Calculated properties

SevenNet-l3i5 (machine-learned potential) gives V5Cu (space group P4/mmm) a lowest zone-centre optic mode frequency (negative when imaginary) of 93.28 cm-1.